DFT results

Compound  Space group  Method  Result  observed
Ge31As12  R32  r2SCAN  density 4.57 g/cm3; E_compound − E_competing phases 64 meV atom⁻¹; E_coh 3.57 eV atom⁻¹  -
Sc2Hf3N6  C2/m  r2SCAN  density 8.54 g/cm3; E_compound − E_competing phases 54 meV atom⁻¹; E_coh 7.02 eV atom⁻¹  -
lithium thallium oxide LiTlO2  I41/amd, tetragonal  r2SCAN+rVV10  density 8.59 g/cm3; E_coh 3.71 eV atom⁻¹  -
vanadium nitride V15N16  P-6m2, hexagonal  r2SCAN  density 6.23 g/cm3; E_compound − E_competing phases 55 meV atom⁻¹; E_coh 5.99 eV atom⁻¹; electronic DOS g(EF) 0.18 per eV per atom  -
α-lithium aluminium oxide  -  PBEsol  density 3.40 g/cm3; E_compound − E_competing phases -94 meV atom⁻¹  density 3.41 g/cm³ (α)
sodium rhenium oxide Na2ReO4  I4/mmm, tetragonal  r2SCAN  density 5.61 g/cm3; E_compound − E_competing phases 59 meV atom⁻¹; E_coh 4.88 eV atom⁻¹; electronic DOS g(EF) 0.10 per eV per atom  -
ThGe2 (thorium digermanide)  Cmcm, orthorhombic  r2SCAN  density 8.86 g/cm3; E_compound − E_competing phases 22 meV atom⁻¹; E_coh 5.21 eV atom⁻¹; electronic DOS g(EF) 0.33 per eV per atom  density 8.64 g/cm³ (ZrSi2 type, pycnometry)
NaCdIn3(P2S6)3  R3, rhombohedral  r2SCAN+rVV10  density 3.15 g/cm3; E_compound − E_competing phases 0 meV atom⁻¹; E_coh 3.56 eV atom⁻¹  -
NiIr  Pnma  r2SCAN  density 16.51 g/cm3; E_compound − E_competing phases 75 meV atom⁻¹; E_coh 5.83 eV atom⁻¹; electronic DOS g(EF) 1.13 per eV per atom  -
monoclinic LaTaO4  P21/c  r2SCAN  density 7.46 g/cm3; E_compound − E_competing phases 96 meV atom⁻¹; E_coh 7.30 eV atom⁻¹  -
lead tungsten telluride Pb3W2Te7  P1, triclinic  r2SCAN+rVV10  density 8.48 g/cm3; E_compound − E_competing phases 54 meV atom⁻¹; E_coh 3.88 eV atom⁻¹; electronic DOS g(EF) 0.10 per eV per atom  -
W12Po2Se11S11  P31m, trigonal  r2SCAN+D4  density 8.73 g/cm3; E_compound − E_competing phases 44 meV atom⁻¹  -
potassium hafnium nitride KHf3N4  R-3m, rhombohedral  r2SCAN  density 9.87 g/cm3; E_coh 6.55 eV atom⁻¹; electronic DOS g(EF) 0.15 per eV per atom  -
Zr3N4  Pnma  r2SCAN  density 6.29 g/cm3; E_compound − E_competing phases -27 meV atom⁻¹; E_coh 6.97 eV atom⁻¹  Zr3N4 (cubic (c-Zr3N4), I-43d): density 7.15 g/cm³
rhenium aluminum silicide ReAl2Si  P42nm, tetragonal  r2SCAN+rVV10  density 6.75 g/cm3; E_coh 5.30 eV atom⁻¹  -
GdPSe  Pnma, orthorhombic  r2SCAN  density 6.76 g/cm3; E_compound − E_competing phases 36 meV atom⁻¹; E_coh 4.91 eV atom⁻¹; electronic DOS g(EF) 0.01 per eV per atom  -
K2FeGeSi2O9  P-1, triclinic  r2SCAN+U  density 3.53 g/cm3; E_compound − E_competing phases 68 meV atom⁻¹  -
Li2BiTaO6  P2/c  r2SCAN+rVV10  density 7.24 g/cm3; E_compound − E_competing phases 45 meV atom⁻¹; E_coh 5.25 eV atom⁻¹  -
RbHgF3  Pnma  r2SCAN  density 6.24 g/cm3; E_coh 2.92 eV atom⁻¹  -
intermetallic MgNi2Bi  Fm-3m, cubic  r2SCAN  density 9.34 g/cm3; E_compound − E_competing phases 206 meV atom⁻¹; E_coh 3.28 eV atom⁻¹; electronic DOS g(EF) 0.44 per eV per atom  -
lutetium platinum iodide Lu6PtI10  P-1, triclinic  r2SCAN+rVV10  density 6.90 g/cm3; E_compound − E_competing phases -4 meV atom⁻¹; E_coh 4.20 eV atom⁻¹  -
rock-salt stannous selenide  Fm-3m, cubic  r2SCAN+rVV10  density 6.12 g/cm3; electronic DOS g(EF) 0.013 per eV per atom  SnSe (orthorhombic, Pnma): density 6.19 g/cm³
calcium yttrium nickel silicide CaYNi4Si4  Cmmm, orthorhombic  r2SCAN  density 5.29 g/cm3; E_compound − E_competing phases 3 meV atom⁻¹; E_coh 5.11 eV atom⁻¹; electronic DOS g(EF) 0.55 per eV per atom  -
YMgB5O10  P21/c, monoclinic  r2SCAN  density 3.60 g/cm3; E_compound − E_competing phases -12 meV atom⁻¹; E_coh 6.74 eV atom⁻¹  -
Nd(HF)(BF4)2F  P21/m  r2SCAN  density 3.52 g/cm3; E_compound − E_competing phases -9 meV atom⁻¹  -
intermetallic Y3NiPd  P2/m, monoclinic  r2SCAN  density 6.03 g/cm3; E_compound − E_competing phases 11 meV atom⁻¹; E_coh 4.74 eV atom⁻¹; electronic DOS g(EF) 0.77 per eV per atom  -
vanadium telluride V7Te  Pm-3, cubic  r2SCAN  density 7.12 g/cm3; E_compound − E_competing phases 57 meV atom⁻¹; E_coh 4.47 eV atom⁻¹; electronic DOS g(EF) 0.65 per eV per atom  -
Ba2Ni2Sn3Sb  Pmma  r2SCAN  density 6.87 g/cm3; E_compound − E_competing phases 87 meV atom⁻¹; E_coh 3.79 eV atom⁻¹; electronic DOS g(EF) 0.50 per eV per atom  -
La5Se2S5  C2/m  PBEsol  density 5.25 g/cm3; E_compound − E_competing phases 53 meV atom⁻¹; electronic DOS g(EF) 0.15 per eV per atom  -
MgCd2Se2S  Cmc21  r2SCAN+rVV10  density 4.61 g/cm3; E_compound − E_competing phases 42 meV atom⁻¹; E_coh 3.17 eV atom⁻¹  -
wilhelmkleinite (ZnFe2(AsO4)2(OH)2)  -  r2SCAN+U  density 4.32 g/cm3; E_compound − E_competing phases -14 meV atom⁻¹  -
Ag24GaSi7O32  R3, rhombohedral  r2SCAN  density 6.66 g/cm3; E_compound − E_competing phases 45 meV atom⁻¹; E_coh 4.18 eV atom⁻¹; electronic DOS g(EF) 0.34 per eV per atom  -